Relaxed structures from a DFT study of a Ge dangling bond (backed by two Si and one Ge) near the interface of SiO2 on relaxed Si0.75Ge0.25(001)

They can include metastable forms and reference structures, such as a clean host or a free molecule. Learned potentials proposed many of the starting structures, and made any amorphous part.

A reaction's end (ClGe24H4O72Si112, net moment 1 μB), relaxed in r2SCAN:
213
Lattice="10.9898 0 0 0 10.9898 0 0.0872 0.6446 30.3031" pbc="T T T"
H 2.741 8.346 0.037
O 10.663 5.228 0.132
O 10.916 0.366 0.307
O 5.291 9.128 0.429
O 3.514 10.957 0.38
Ge 6.614 1.208 0.54
Ge 1.738 7.319 0.547
Si 4.698 4.708 0.702
Si 6.573 6.27 0.72
Si 0.956 1.532 0.827
Si 9.868 10.191 0.797
Si 9.515 4.364 0.89
Si 5.775 8.235 1.724
Si 2.741 0.405 1.797
Si 5.601 2.909 1.932
Si 2.884 5.699 1.889
Si 0.12 8.497 1.926
Si 8.207 0.21 2.054
Si 10.829 2.965 2.189
Si 8.215 5.668 2.252
Si 4.218 7.103 3.234
Si 1.547 9.828 3.234
Si 4.155 1.613 3.261
Si 1.452 4.335 3.263
Si 9.695 7.151 3.318
Si 6.946 9.668 3.273
Si 9.533 1.55 3.485
Si 6.937 4.16 3.46
Ge 5.508 0.118 4.6
Si 2.866 8.458 4.637
Ge 0.074 0.139 4.665
Si 2.808 2.969 4.655
Ge 5.514 5.648 4.678
Ge 0.061 5.699 4.664
Si 8.345 8.453 4.721
Si 8.279 2.91 4.879
Ge 6.876 1.489 6.129
Ge 1.448 1.582 6.064
Si 4.138 4.296 6.095
Si 9.687 4.323 6.112
Ge 6.955 7.044 6.074
Ge 1.468 7.098 6.059
Si 4.167 9.787 6.07
Si 9.689 9.787 6.113
Si 2.821 0.17 7.444
Si 0.056 2.95 7.449
Si 5.546 8.438 7.429
Si 5.507 2.923 7.465
Si 2.802 5.679 7.454
Si 8.319 5.668 7.476
Si 0.061 8.432 7.474
Si 8.319 11.141 7.478
Si 4.151 1.559 8.821
Si 9.672 1.576 8.796
Si 1.435 4.294 8.796
Si 6.94 4.27 8.8
Si 4.173 7.071 8.786
Si 9.662 7.063 8.821
Si 1.459 9.789 8.816
Si 6.934 9.772 8.799
Si 2.802 2.948 10.16
Si 8.326 2.93 10.174
Ge 0.031 5.638 10.183
Ge 5.532 5.66 10.156
Si 2.834 8.427 10.183
Si 8.289 8.435 10.167
Ge 0.061 11.178 10.18
Ge 5.552 11.155 10.186
Si 4.137 4.294 11.543
Si 9.637 9.799 11.524
Ge 1.469 1.597 11.608
Ge 6.962 1.579 11.602
Si 9.655 4.263 11.595
Ge 1.452 7.027 11.576
Ge 6.927 7.058 11.581
Si 4.186 9.774 11.584
Si 10.979 8.418 12.844
Si 5.53 3.001 12.906
Si 8.3 5.646 12.935
Si 2.869 11.171 12.947
Si 0.061 2.961 12.999
Si 2.802 5.603 12.979
Si 5.52 8.41 12.982
Si 8.346 11.148 12.965
Si 1.385 9.768 14.128
Si 9.682 7.011 14.245
Si 4.269 1.598 14.284
Si 9.696 1.573 14.327
Si 6.851 4.385 14.302
Si 4.107 7.023 14.32
Si 6.999 9.722 14.29
Si 1.468 4.247 14.423
Si 8.253 2.991 15.549
Si 2.66 8.407 15.549
Ge 0.105 11.114 15.648
Ge 5.695 11.159 15.636
Ge 0.125 5.777 15.747
Si 8.348 8.332 15.665
Si 2.848 2.815 15.752
Ge 5.516 5.788 15.799
Ge 3.766 10.135 16.683
Ge 9.276 4.681 16.836
Si 2.043 0.808 16.857
Si 10.11 9.322 16.859
Si 7.118 1.576 16.982
Si 0.896 7.715 16.975
Si 4.231 4.226 17.078
Si 6.853 7.293 17.191
O 8.381 0.964 17.928
H 9.687 1.946 17.969
O 6.217 8.531 18.106
H 3.935 9.72 18.129
Cl 10.752 2.668 18.249
O 3.346 5.1 18.202
Si 5.499 2.616 18.267
O 7.337 6.358 18.439
O 9.674 9.724 18.415
O 1.942 0.64 18.529
O 1.127 7.579 18.621
O 4.444 1.432 18.699
Si 8.628 5.537 18.953
Si 8.789 10.885 19.103
O 0.93 5.088 19.297
Si 3.001 1.474 19.428
O 2.409 2.958 19.372
Si 2.436 4.539 19.423
O 9.781 6.57 19.455
Si 6.361 9.097 19.62
O 6.104 3.158 19.668
Si 0.394 6.571 19.659
O 7.388 10.343 19.671
O 4.92 9.615 20.178
O 9.655 0.646 20.253
O 8.098 4.718 20.259
O 6.914 8.023 20.721
Si 6.639 4.207 20.752
O 2.987 4.92 20.882
O 5.552 5.395 20.883
O 3.794 7.381 20.902
O 3.201 1.05 20.961
O 0.77 6.883 21.194
Si 4.127 5.894 21.44
Si 4.154 8.871 21.406
Si 10.278 11.302 21.715
O 0.873 0.559 21.921
O 2.824 9.65 21.87
O 10.057 9.718 21.908
O 6.795 3.422 22.145
Si 2.443 11.214 22.119
Si 6.72 8.063 22.337
O 5.251 8.719 22.617
Si 0.428 6.619 22.746
O 9.46 1.125 22.841
O 6.869 6.575 22.928
O 4.052 5.869 23.047
O 10.925 5.123 23.131
O 10.095 7.457 23.108
O 7.843 8.96 23.054
Si 9.449 8.911 23.155
O 2.982 0.604 23.591
O 1.733 6.983 23.642
O 5.003 2.232 23.741
Si 6.358 3.09 23.661
Si 9.065 1.826 24.244
O 7.5 2.165 24.301
Si 3.087 6.337 24.263
O 9.919 3.164 24.411
O 6.196 4.5 24.45
Si 10.033 4.757 24.44
Si 7.037 5.885 24.385
O 8.589 5.48 24.536
Si 3.94 1.398 24.627
O 9.852 9.503 24.568
O 2.769 5.042 25.156
O 3.871 7.42 25.171
O 3.024 2.453 25.427
O 9.357 0.883 25.512
O 6.481 6.951 25.484
O 4.662 11.435 25.733
O 10.829 5.192 25.772
Si 10.047 10.459 25.815
O 0.652 10.633 26.014
Si 3.156 3.868 26.179
Si 5.123 7.527 26.201
O 5.226 9.066 26.692
O 4.612 4.061 26.852
Si 4.492 10.474 27.041
O 9.393 9.789 27.136
O 2.907 10.267 27.294
O 2.165 3.881 27.427
Si 10.577 5.139 27.358
Si 1.422 10.85 27.418
O 4.873 6.601 27.505
O 9.083 5.666 27.706
O 1.332 1.421 27.77
O 10.712 3.618 27.948
Si 5.147 5.076 27.989
O 0.675 6.154 28.022
O 6.716 4.711 28.113
Si 1.17 2.939 28.253
O 5.068 11.098 28.441
O 0.62 10 28.54
Si 10.052 9.513 28.582
Si 7.955 5.441 28.836
O 10.091 7.969 29.009
O 4.442 4.912 29.439
Si 0.329 6.963 29.388
O 7.379 6.82 29.508
H 7.42 2.385 29.614
O 9.234 10.319 29.714
O 1.548 3.009 29.815
O 8.572 4.489 30.012
Si 5.074 11.227 30.08

A reaction's end (ClGe24H4O72Si112, net moment 1 μB), relaxed in r2SCAN:
213
Lattice="10.9898 0 0 0 10.9898 0 0.0872 0.6446 30.3031" pbc="T T T"
H 2.741 8.354 0.018
O 10.677 5.219 0.118
O 10.918 0.377 0.302
O 5.288 9.141 0.435
O 3.515 10.975 0.375
Ge 6.619 1.218 0.534
Ge 1.74 7.328 0.534
Si 4.703 4.713 0.706
Si 6.572 6.282 0.712
Si 0.956 1.543 0.829
Si 9.87 10.202 0.793
Si 9.516 4.374 0.879
Si 5.78 8.245 1.722
Si 2.747 0.42 1.794
Si 5.615 2.92 1.933
Si 2.889 5.712 1.882
Si 0.129 8.511 1.917
Si 8.214 0.224 2.052
Si 10.829 2.979 2.185
Si 8.224 5.686 2.238
Si 4.226 7.114 3.229
Si 1.559 9.839 3.227
Si 4.165 1.626 3.256
Si 1.46 4.347 3.253
Si 9.706 7.165 3.308
Si 6.956 9.679 3.268
Si 9.542 1.562 3.483
Si 6.955 4.176 3.454
Ge 5.522 0.132 4.592
Si 2.822 2.987 4.646
Si 2.881 8.474 4.632
Ge 0.09 0.154 4.659
Ge 0.076 5.716 4.652
Ge 5.529 5.663 4.671
Si 8.361 8.469 4.713
Si 8.297 2.928 4.877
Ge 6.891 1.504 6.119
Ge 1.467 1.598 6.056
Si 4.155 4.312 6.087
Si 9.712 4.341 6.105
Ge 1.483 7.112 6.05
Ge 6.972 7.06 6.066
Si 4.186 9.804 6.064
Si 9.707 9.803 6.105
Si 2.844 0.19 7.436
Si 0.083 2.971 7.443
Si 2.82 5.697 7.445
Si 5.568 8.459 7.423
Si 8.339 0.171 7.468
Si 5.527 2.94 7.456
Si 8.345 5.688 7.465
Si 0.083 8.451 7.465
Si 4.175 1.578 8.816
Si 9.695 1.599 8.78
Si 1.465 4.312 8.796
Si 6.971 4.285 8.781
Si 4.192 7.091 8.772
Si 9.685 7.084 8.813
Si 1.483 9.809 8.803
Si 6.958 9.793 8.795
Ge 5.568 5.681 10.124
Ge 0.088 0.217 10.158
Si 2.842 2.973 10.162
Si 8.354 2.95 10.162
Ge 0.054 5.659 10.173
Si 2.857 8.447 10.172
Si 8.32 8.462 10.161
Ge 5.579 11.18 10.183
Si 4.206 4.32 11.531
Si 9.675 9.832 11.509
Ge 1.488 1.624 11.594
Ge 6.998 1.602 11.601
Si 9.678 4.285 11.587
Ge 1.475 7.045 11.565
Ge 6.952 7.073 11.557
Si 4.211 9.796 11.572
Si 11.008 8.446 12.831
Si 5.589 3.029 12.923
Si 2.852 5.626 12.943
Si 8.315 5.665 12.925
Si 2.888 11.195 12.925
Si 0.084 2.989 12.994
Si 5.553 8.425 12.959
Si 8.389 11.177 12.961
Si 1.415 9.792 14.116
Si 9.694 7.05 14.208
Si 4.291 1.618 14.258
Si 9.732 1.605 14.341
Si 6.898 4.421 14.345
Si 4.128 7.056 14.296
Si 7.033 9.737 14.262
Si 1.537 4.27 14.375
Ge 0.374 6.009 15.523
Si 2.702 8.45 15.542
Si 8.242 2.955 15.593
Ge 0.156 11.149 15.636
Ge 5.697 11.16 15.578
Si 2.886 2.834 15.744
Si 8.388 8.378 15.654
Ge 5.495 5.815 15.792
H 10.371 5.058 16.692
Ge 3.816 10.162 16.668
Si 2.096 0.831 16.85
Si 10.158 9.374 16.853
Si 7.064 1.522 16.96
Si 0.968 7.804 16.983
Si 4.226 4.253 17.103
Si 6.898 7.271 17.139
Ge 9.387 3.986 17.418
O 8.232 0.845 17.909
Cl 10.78 2.494 18.104
H 4.034 9.76 18.111
O 3.293 5.095 18.21
O 7.492 6.164 18.178
O 6.291 8.42 18.158
Si 5.532 2.657 18.267
O 9.747 9.769 18.408
O 1.995 0.659 18.522
O 1.133 7.59 18.628
O 4.487 1.512 18.808
Si 8.627 5.478 19.09
Si 8.798 10.892 19.088
O 0.854 5.09 19.254
O 2.38 2.962 19.427
Si 2.356 4.538 19.416
O 9.758 6.595 19.411
Si 3.012 1.5 19.465
O 6.318 3.226 19.572
Si 0.37 6.586 19.643
Si 6.414 9.028 19.658
O 7.482 10.224 19.749
O 9.639 0.673 20.25
O 4.969 9.577 20.18
O 8.019 4.941 20.489
O 6.901 7.91 20.744
Si 6.587 4.236 20.789
O 5.412 5.333 20.83
O 2.844 4.967 20.889
O 3.752 7.383 20.888
O 3.179 1.051 20.995
O 0.719 6.875 21.187
Si 4.03 5.889 21.429
Si 4.157 8.858 21.397
Si 10.242 11.288 21.706
O 0.843 0.504 21.919
O 2.833 9.644 21.859
O 9.979 9.708 21.894
O 6.668 3.393 22.147
Si 2.416 11.193 22.13
Si 6.692 7.989 22.357
O 5.234 8.675 22.619
Si 0.394 6.598 22.741
O 9.45 1.117 22.847
O 6.799 6.497 22.945
O 4.013 5.851 23.036
O 10.875 5.106 23.122
O 10.083 7.455 23.125
O 7.807 8.883 23.087
Si 9.414 8.897 23.159
O 2.927 0.574 23.616
O 1.702 6.946 23.639
Si 6.301 3.054 23.678
O 4.941 2.21 23.767
Si 9.027 1.808 24.243
O 7.455 2.115 24.271
Si 3.057 6.309 24.262
O 9.856 3.16 24.421
Si 9.996 4.75 24.444
Si 6.998 5.847 24.415
O 6.176 4.451 24.494
Si 3.889 1.364 24.649
O 8.559 5.484 24.558
O 9.825 9.519 24.557
O 2.766 5.003 25.148
O 3.833 7.397 25.171
O 9.321 0.879 25.523
O 2.982 2.414 25.468
O 6.437 6.923 25.5
O 4.636 11.402 25.736
O 10.814 5.18 25.765
Si 10.021 10.457 25.817
O 0.625 10.637 26.02
Si 3.135 3.841 26.191
Si 5.078 7.502 26.211
O 5.18 9.038 26.712
O 4.591 4.022 26.872
O 9.372 9.775 27.136
Si 4.466 10.457 27.055
O 2.879 10.276 27.314
O 2.136 3.891 27.431
Si 10.561 5.149 27.352
Si 1.393 10.858 27.426
O 4.821 6.57 27.508
O 9.066 5.678 27.694
O 1.293 1.428 27.779
O 10.69 3.635 27.962
Si 5.127 5.051 27.997
O 0.657 6.177 28.002
O 6.703 4.714 28.107
Si 1.146 2.949 28.261
O 5.061 11.09 28.44
O 0.596 10 28.544
Si 10.03 9.511 28.587
Si 7.941 5.451 28.826
O 10.072 7.971 29.027
Si 0.323 6.97 29.381
O 4.439 4.889 29.454
O 7.363 6.831 29.493
H 7.425 2.394 29.608
O 9.22 10.329 29.717
O 1.544 3.021 29.817
O 8.564 4.506 30.005
Si 5.074 11.237 30.078

A reaction's end (ClGe24H4O72Si112, net moment 1 μB), relaxed in r2SCAN:
213
Lattice="10.9898 0 0 0 10.9898 0 0.0872 0.6446 30.3031" pbc="T T T"
H 2.732 8.343 0.029
O 10.636 5.247 0.128
O 10.913 0.372 0.294
O 5.286 9.127 0.426
O 3.507 10.955 0.376
Ge 6.606 1.211 0.54
Ge 1.727 7.317 0.538
Si 4.69 4.706 0.7
Si 6.568 6.266 0.715
Si 0.953 1.534 0.827
Si 9.862 10.193 0.771
Si 9.505 4.365 0.891
Si 5.769 8.232 1.72
Si 2.735 0.401 1.794
Si 5.592 2.909 1.933
Si 2.874 5.699 1.883
Si 0.108 8.498 1.913
Si 8.204 0.206 2.041
Si 10.823 2.966 2.186
Si 8.204 5.664 2.254
Si 4.21 7.101 3.229
Si 1.536 9.825 3.227
Si 4.146 1.61 3.26
Si 1.445 4.335 3.261
Si 9.687 7.151 3.311
Si 6.941 9.668 3.267
Si 9.525 1.548 3.477
Si 6.925 4.158 3.462
Ge 5.502 0.116 4.595
Si 2.857 8.457 4.632
Ge 0.066 0.138 4.661
Si 2.8 2.968 4.653
Ge 5.503 5.647 4.678
Ge 0.052 5.7 4.66
Si 8.337 8.453 4.717
Si 8.271 2.906 4.876
Ge 6.867 1.487 6.127
Ge 1.438 1.581 6.062
Si 4.129 4.295 6.095
Si 9.678 4.322 6.108
Ge 6.946 7.044 6.072
Ge 1.459 7.097 6.057
Si 4.159 9.787 6.066
Si 9.681 9.787 6.11
Si 2.813 0.17 7.442
Si 0.047 2.949 7.447
Si 5.537 8.438 7.427
Si 5.499 2.922 7.464
Si 2.792 5.678 7.453
Si 8.31 5.667 7.474
Si 0.053 8.431 7.472
Si 8.31 11.14 7.476
Si 4.143 1.558 8.82
Si 9.661 1.576 8.794
Si 1.425 4.293 8.796
Si 6.93 4.269 8.8
Si 4.163 7.071 8.784
Si 9.653 7.062 8.82
Si 1.45 9.788 8.814
Si 6.925 9.771 8.799
Si 2.793 2.948 10.158
Si 8.316 2.93 10.175
Ge 11.011 5.637 10.184
Ge 5.522 5.661 10.156
Si 2.826 8.425 10.182
Si 8.28 8.435 10.167
Ge 0.049 11.177 10.176
Ge 5.544 11.156 10.187
Si 4.127 4.295 11.543
Si 9.627 9.799 11.525
Ge 1.456 1.597 11.603
Ge 6.953 1.582 11.607
Si 9.643 4.264 11.598
Ge 1.443 7.025 11.576
Ge 6.918 7.058 11.582
Si 4.178 9.773 11.582
Si 10.97 8.416 12.844
Si 5.519 3.005 12.909
Si 8.284 5.644 12.941
Si 2.855 11.169 12.938
Si 0.051 2.958 12.998
Si 2.794 5.604 12.983
Si 5.514 8.411 12.983
Si 8.339 11.15 12.97
Si 1.379 9.766 14.124
Si 9.671 7.012 14.245
Si 4.251 1.594 14.273
Si 9.691 1.575 14.334
Si 6.838 4.384 14.317
Si 4.102 7.025 14.323
Si 6.989 9.726 14.294
Si 1.457 4.243 14.424
Si 2.655 8.409 15.549
Si 8.243 2.985 15.562
Ge 0.108 11.114 15.644
Ge 5.676 11.17 15.626
Ge 0.113 5.772 15.749
Si 8.346 8.342 15.671
Si 2.844 2.81 15.751
Ge 5.503 5.803 15.822
Ge 3.766 10.132 16.691
Ge 9.234 4.708 16.83
Si 2.043 0.803 16.863
Si 10.116 9.327 16.859
Si 7.099 1.568 16.982
Si 0.892 7.708 16.969
Si 4.209 4.231 17.09
Si 6.854 7.323 17.215
O 8.277 0.873 17.913
Cl 10.76 2.602 18.076
O 6.281 8.585 18.145
H 3.953 9.709 18.134
O 3.288 5.073 18.206
Si 5.49 2.623 18.266
O 9.701 9.729 18.421
O 1.932 0.646 18.541
O 7.318 6.366 18.455
O 1.125 7.56 18.613
O 4.431 1.444 18.708
Si 8.617 5.552 18.962
Si 8.795 10.889 19.083
H 10.533 1.894 19.152
O 0.888 5.077 19.339
Si 2.996 1.47 19.447
Si 2.395 4.527 19.447
O 2.389 2.946 19.458
O 9.766 6.59 19.466
O 6.118 3.144 19.666
Si 0.38 6.577 19.665
Si 6.41 9.11 19.677
O 7.476 10.318 19.806
O 9.73 0.706 20.19
O 4.964 9.635 20.218
O 8.099 4.719 20.265
Si 6.638 4.199 20.751
O 6.92 7.999 20.761
O 2.964 4.95 20.889
O 5.543 5.378 20.875
O 3.824 7.389 20.897
O 3.203 1.016 20.972
O 0.773 6.919 21.19
Si 4.128 5.897 21.436
Si 4.178 8.872 21.424
Si 10.275 11.302 21.69
O 9.967 9.73 21.833
O 0.869 0.513 21.93
O 2.836 9.629 21.89
O 6.793 3.421 22.149
Si 2.447 11.19 22.133
Si 6.72 8.046 22.374
Si 0.444 6.647 22.742
O 5.255 8.71 22.651
O 9.452 1.139 22.798
O 6.856 6.551 22.946
O 4.062 5.871 23.046
O 10.935 5.154 23.128
O 10.119 7.493 23.108
O 7.838 8.935 23.112
Si 9.446 8.933 23.133
O 2.975 0.599 23.602
O 1.751 7.001 23.639
O 4.993 2.235 23.743
Si 6.358 3.078 23.663
Si 9.063 1.833 24.211
O 7.492 2.128 24.285
O 9.894 3.187 24.345
Si 3.097 6.34 24.261
Si 10.039 4.774 24.43
Si 7.045 5.875 24.405
O 6.224 4.478 24.473
O 8.606 5.514 24.548
O 9.919 9.587 24.497
Si 3.936 1.398 24.633
O 2.767 5.043 25.148
O 3.88 7.416 25.179
O 3.02 2.454 25.432
O 9.398 0.92 25.49
O 6.484 6.938 25.503
O 4.663 11.437 25.736
O 10.838 5.16 25.773
Si 10.088 10.494 25.784
O 0.688 10.664 26.006
Si 3.152 3.873 26.177
Si 5.129 7.525 26.213
O 5.242 9.068 26.694
O 4.609 4.07 26.846
Si 4.505 10.473 27.044
O 9.421 9.8 27.088
O 2.923 10.251 27.301
O 2.165 3.89 27.428
Si 10.577 5.118 27.359
Si 1.446 10.855 27.421
O 4.871 6.606 27.52
O 9.081 5.644 27.703
O 1.374 1.421 27.79
O 10.717 3.598 27.953
Si 5.142 5.075 27.992
O 0.669 6.138 28.023
O 6.71 4.707 28.115
Si 1.185 2.94 28.262
O 5.077 11.102 28.441
Si 10.058 9.52 28.548
O 0.627 10.002 28.526
Si 7.952 5.431 28.836
O 10.089 7.974 28.968
O 4.434 4.903 29.439
Si 0.316 6.966 29.376
O 7.382 6.814 29.506
H 7.405 2.386 29.61
O 9.238 10.327 29.679
O 1.555 3.021 29.825
O 8.566 4.479 30.014
Si 5.071 11.228 30.082

A reaction's end (ClGe24H4O72Si112, net moment 1 μB), relaxed in r2SCAN:
213
Lattice="10.9898 0 0 0 10.9898 0 0.0872 0.6446 30.3031" pbc="T T T"
H 2.737 8.343 0.039
O 10.658 5.225 0.136
O 10.911 0.366 0.304
O 5.286 9.126 0.43
O 3.507 10.954 0.381
Ge 6.608 1.208 0.542
Ge 1.734 7.318 0.551
Si 4.692 4.705 0.704
Si 6.567 6.267 0.721
Si 0.952 1.53 0.831
Si 9.862 10.19 0.79
Si 9.508 4.361 0.893
Si 5.769 8.232 1.724
Si 2.735 0.401 1.799
Si 5.594 2.907 1.934
Si 2.878 5.695 1.89
Si 0.112 8.496 1.924
Si 8.202 0.207 2.051
Si 10.822 2.961 2.191
Si 8.208 5.665 2.253
Si 4.212 7.1 3.234
Si 1.539 9.825 3.234
Si 4.147 1.61 3.262
Si 1.445 4.332 3.264
Si 9.688 7.15 3.317
Si 6.94 9.666 3.272
Si 9.526 1.546 3.485
Si 6.929 4.157 3.461
Ge 5.501 0.116 4.599
Si 2.858 8.455 4.636
Ge 0.067 0.136 4.666
Si 2.8 2.967 4.656
Ge 5.506 5.646 4.679
Ge 0.053 5.697 4.663
Si 8.337 8.451 4.721
Si 8.271 2.906 4.879
Ge 6.867 1.486 6.129
Ge 1.439 1.58 6.064
Si 4.13 4.295 6.095
Si 9.678 4.321 6.111
Ge 6.947 7.042 6.074
Ge 1.46 7.095 6.059
Si 4.159 9.785 6.069
Si 9.681 9.785 6.113
Si 2.812 0.168 7.443
Si 0.047 2.948 7.448
Si 5.537 8.437 7.428
Si 5.498 2.921 7.465
Si 2.794 5.677 7.454
Si 8.31 5.665 7.475
Si 0.053 8.43 7.473
Si 8.31 11.139 7.477
Si 4.142 1.556 8.82
Si 9.662 1.575 8.795
Si 1.425 4.292 8.795
Si 6.93 4.268 8.799
Si 4.163 7.07 8.784
Si 9.654 7.06 8.82
Si 1.45 9.787 8.815
Si 6.925 9.77 8.799
Si 2.791 2.945 10.156
Si 8.316 2.929 10.173
Ge 11.013 5.637 10.183
Ge 5.522 5.66 10.155
Si 2.826 8.425 10.184
Si 8.28 8.432 10.164
Ge 0.049 11.176 10.176
Ge 5.543 11.153 10.186
Si 4.124 4.293 11.538
Si 9.626 9.796 11.521
Ge 1.457 1.593 11.603
Ge 6.952 1.578 11.602
Si 9.646 4.262 11.594
Ge 1.442 7.027 11.576
Ge 6.917 7.057 11.579
Si 4.178 9.772 11.585
Si 10.969 8.419 12.844
Si 5.514 3 12.9
Si 8.288 5.645 12.932
Si 2.855 11.169 12.944
Si 0.05 2.954 12.995
Si 2.792 5.601 12.978
Si 5.514 8.41 12.983
Si 8.335 11.144 12.963
Si 1.375 9.767 14.131
Si 9.667 7.016 14.241
Si 4.252 1.596 14.278
Si 9.688 1.565 14.324
Si 6.839 4.38 14.293
Si 4.101 7.02 14.319
Si 6.987 9.726 14.296
Si 1.455 4.242 14.417
Si 8.229 2.969 15.533
Si 2.652 8.401 15.547
Ge 5.677 11.17 15.634
Si 2.837 2.816 15.749
Ge 0.105 5.767 15.735
Si 8.346 8.343 15.671
Ge 0.094 11.111 15.653
Ge 5.519 5.794 15.798
Ge 3.756 10.131 16.684
Ge 9.224 4.684 16.793
Si 2.035 0.808 16.857
Si 10.115 9.318 16.874
Si 7.129 1.554 16.988
Si 0.89 7.693 16.965
Si 4.244 4.216 17.064
Si 6.851 7.312 17.198
O 8.346 0.871 17.875
O 6.235 8.556 18.12
H 3.927 9.711 18.13
Cl 10.653 2.631 18.193
O 3.377 5.094 18.211
Si 5.501 2.595 18.258
O 7.329 6.374 18.449
O 9.706 9.71 18.436
O 1.927 0.654 18.532
O 1.137 7.512 18.61
O 4.442 1.406 18.675
H 0.206 3.69 18.754
Si 8.602 5.511 18.928
Si 8.809 10.894 19.087
O 0.949 5.023 19.306
Si 3.013 1.455 19.427
O 2.445 2.952 19.406
Si 2.497 4.528 19.44
O 9.787 6.503 19.449
Si 6.388 9.111 19.64
O 6.036 3.152 19.683
Si 0.392 6.529 19.654
O 7.436 10.331 19.723
O 9.675 0.659 20.241
O 8.081 4.676 20.226
O 4.944 9.632 20.195
O 6.916 8.016 20.735
Si 6.624 4.188 20.75
O 3 4.947 20.897
O 5.565 5.399 20.901
O 3.818 7.394 20.912
O 3.22 1.028 20.958
O 0.781 6.829 21.183
Si 4.176 8.885 21.419
Si 4.149 5.913 21.458
Si 10.286 11.306 21.701
O 0.883 0.563 21.913
O 2.834 9.645 21.881
O 10.071 9.722 21.901
O 6.797 3.409 22.144
Si 2.449 11.21 22.12
Si 6.733 8.069 22.35
O 5.266 8.73 22.635
Si 0.427 6.598 22.741
O 9.471 1.131 22.829
O 6.877 6.58 22.943
O 10.921 5.107 23.14
O 4.063 5.882 23.063
O 10.094 7.446 23.068
Si 9.467 8.908 23.144
O 7.86 8.966 23.063
O 2.981 0.607 23.593
O 1.729 6.974 23.636
O 4.999 2.233 23.745
Si 6.361 3.081 23.661
Si 9.064 1.813 24.237
O 7.498 2.147 24.295
Si 3.084 6.339 24.271
O 9.908 3.155 24.428
O 6.205 4.492 24.448
Si 7.039 5.882 24.395
Si 10.03 4.748 24.454
O 8.593 5.484 24.55
Si 3.939 1.397 24.631
O 9.897 9.474 24.561
O 2.764 5.04 25.157
O 3.858 7.423 25.186
O 3.022 2.452 25.431
O 9.351 0.854 25.494
O 6.47 6.941 25.494
O 4.66 11.434 25.736
O 10.833 5.184 25.78
Si 10.06 10.441 25.805
O 0.659 10.64 26.016
Si 3.153 3.867 26.182
Si 5.117 7.526 26.211
O 5.228 9.066 26.697
O 4.61 4.066 26.85
Si 4.493 10.474 27.046
O 9.401 9.772 27.125
O 2.909 10.262 27.3
O 2.164 3.881 27.432
Si 10.577 5.133 27.366
Si 1.425 10.849 27.424
O 4.866 6.603 27.516
O 9.082 5.661 27.71
O 1.34 1.418 27.781
O 10.712 3.612 27.956
Si 5.143 5.075 27.993
O 0.674 6.15 28.029
O 6.713 4.712 28.113
Si 1.173 2.938 28.261
O 5.067 11.1 28.443
O 0.619 9.996 28.54
Si 10.052 9.507 28.578
Si 7.952 5.438 28.839
O 10.089 7.966 29.012
O 4.438 4.904 29.442
Si 0.325 6.96 29.394
O 7.376 6.818 29.509
H 7.411 2.385 29.615
O 9.231 10.319 29.704
O 1.549 3.01 29.823
O 8.566 4.485 30.014
Si 5.069 11.226 30.083
